DFT results

Experimentally, BaSe (Fm-3m) has a band gap of 3.7 eV. rock-salt BaSe (space group Fm-3m) (on the r2SCAN+rVV10 structure) was studied in QSGW, where its computed Eg equals 4.23 eV.